| compound | space group | case | functional | remark | result | experimental value |
|---|---|---|---|---|---|---|
| BeHgS2 | R3m | - | TASK | - | harmonic mean of the directional hole effective masses 0.515 m0 | - |
| Ti5In | P-62m | under biaxial strain of -1% in the (0001) plane | HSE | - | calculated bandgap energy 0.00 eV | - |
| YPt5 | F-43m | - | HSE | - | electronic DOS in a window of about ±0.2 eV centered on the Fermi energy 0.543 states/eV per atom | - |
| CaIn2SnO6 | R3 | - | BLYP | doubtful: it includes the strain energy of another functional's geometry | E_f -1.84 eV per atom | - |
| ordered AlP0.25As0.75 | P-4m2 | - | r²SCAN | without LO-TO splitting | top zone-centre optical mode 438 cm⁻¹ | - |
| VNi5 | F-43m | - | LDA | - | E_f -0.05 eV per atom | - |
| MnReGa2Si2 | Imma | - | GGA-PBEsol | - | E_f -0.34 eV per atom | - |
| Ba3GaO4F | I4/mcm | - | SevenNet-l3i5 (machine-learned potential) | - | stiffness matrix element C44 38.99 GPa; Poisson's ratio (Hill) 0.296; polycrystalline P-wave velocity 4.533 km/s; polycrystalline transverse sound velocity 2.439 km/s; θ_D from elastic constants 310.6 K | - |
| Ba3Hf2ZrO9 | P-3m1 | - | GGA-PBEsol | - | G_VRH 103.2 GPa; Young's modulus (Voigt–Reuss–Hill average) 256.8 GPa; stiffness matrix element C11 299.5 GPa; stiffness matrix element C12 95.04 GPa; stiffness matrix element C13 107.3 GPa | - |
| CsNO3 | Pmmn | -1% biaxial strain in the (100) plane | HSE | - | calculated smallest direct gap 5.222 eV | - |
| ordered Ba0.8Ca0.2Te | R-3m | using the Ba4SrTe5 cell parameters | r2SCAN+D3(BJ) | - | calculated bandgap energy 1.92 eV | - |
| VRe | Pm-3m | - | HSE | - | E_f -0.54 eV per atom | - |
| Rb2CdF4 | I4/mmm | - | GGA-PBEsol | - | lowest optical-branch frequency at the BZ center (negative for an imaginary mode) 45.73 cm⁻¹; average electronic part of the relative permittivity 2.294; long-wavelength refractive index n_∞ averaged over polarisation directions 1.515; optical birefringence (extraordinary minus ordinary) -0.004 | - |
| GdIr3Pt2 | P6/mmm | - | HSE | - | bulk modulus B 240 GPa | - |
| AlInGa2S4Se2 | P1 | +0.8% [010] uniaxial strain | LDA | - | calculated smallest direct gap 0.689 eV | - |
| TaNi2Si2 | I4/mmm | - | HSE | - | electronic DOS in a window of about ±0.2 eV centered on the Fermi energy 0.261 states/eV per atom | - |
| Na2SrOsO6 | Fm-3m | - | r2SCAN+D3(BJ) | doubtful | average electronic part of the relative permittivity 4.110; long-wavelength refractive index n_∞ averaged over polarisation directions 2.027 | - |
| CsRb2MgCl5 | Immm | - | GGA-PBEsol | - | θ_D from elastic constants 188.5 K | - |
| Rb2PbCd2Se4 | C2/m | +3% [010] uniaxial strain | r²SCAN | without LO-TO splitting | top zone-centre optical mode 198 cm⁻¹ | - |
| K2NaH2F | Cm | -1.2% biaxial strain in the (001) plane | r²SCAN | - | distance from K to its farthest first-shell neighbor 2.804 Å; relative change in the (001) interplanar spacing 0.744 % | - |
| GaAl6P4As3 | R3m | under biaxial strain of +2% in the (11-20) plane | GGA-PBEsol | - | lowest optical-branch frequency at the BZ center (negative for an imaginary mode) 43.89 cm⁻¹ | - |
| rock-salt MgSe | - | +2.4% [001] uniaxial strain | HSE | - | calculated bandgap energy 2.49 eV | unstrained MgSe (zincblende, F-43m): band gap = 4.0 eV |
| V2NbNi | P4/mmm | - | MACE-MPA-0 (machine-learned potential) | - | bulk modulus B 171 GPa | - |
| NiAu2In4 | R-3m | - | GGA-PBEsol | - | E_f -0.18 eV per atom | - |
| TiZnIn2 | P4/mmm | - | HSE | - | electronic DOS in a window of about ±0.2 eV centered on the Fermi energy 0.271 states/eV per atom; Poisson's ratio (Hill) 0.260; polycrystalline P-wave velocity 4.635 km/s; polycrystalline transverse sound velocity 2.642 km/s; θ_D from elastic constants 329.7 K | - |
| ferroelectric LiTaO3 | - | +3% [0001] uniaxial strain, lateral dimensions fixed | HSE | - | calculated bandgap energy 4.83 eV | unstrained LiTaO3 (R3c): band gap = 4.7 eV |
| ordered InP0.5As0.5 | I-42d | - | GGA-PBEsol | - | stiffness matrix element C44 38.64 GPa; Poisson's ratio (Hill) 0.294; Vickers hardness (empirical model) 4.367 GPa; polycrystalline P-wave velocity 4.362 km/s; polycrystalline transverse sound velocity 2.356 km/s; θ_D from elastic constants 261.8 K | - |
| AuAlS2 | C2/c | under biaxial strain of +1.5% in the (001) plane | GGA-PBEsol | doubtful | total (electronic + ionic) dielectric constant 13.5 | - |
| BaSrSe2O6 | R-3 | - | HISS | - | stiffness matrix element C13 39.55 GPa; stiffness matrix element C33 44.60 GPa; stiffness matrix element C44 21.66 GPa; Poisson's ratio (Hill) 0.314; polycrystalline P-wave velocity 4.189 km/s; polycrystalline transverse sound velocity 2.181 km/s | - |
| ordered InBr0.25Cl0.75 | Cm | - | GGA-PBEsol | - | mass density 4.739 g/cm^3; mean nearest-neighbour (NN) spacing 2.863 Å; unit cell dimension a 8.625 Å; b lattice parameter 8.833 Å; lattice parameter c 6.337 Å; angle between the a and c axes of the conventional cell 110.4 ° | - |
| NaBrCl2 | P63/mmc | - | GGA-PBEsol | - | G_VRH 2.62 GPa; Young's modulus (Voigt–Reuss–Hill average) 7.42 GPa; stiffness matrix element C11 14.54 GPa; stiffness matrix element C12 8.37 GPa; stiffness matrix element C13 15.14 GPa | - |
| Nb | - | +1.5% [001] uniaxial strain | r²SCAN | - | mass density 8.527 g/cm^3; mean nearest-neighbour (NN) spacing 2.865 Å; shortest Nb nearest-neighbour distance 2.865 Å; distance from Nb to its farthest first-shell neighbor 2.865 Å; average transverse strain -0.497 % | unstrained Nb (cubic, Im-3m): density = 8.57 g/cm³ (298 K) |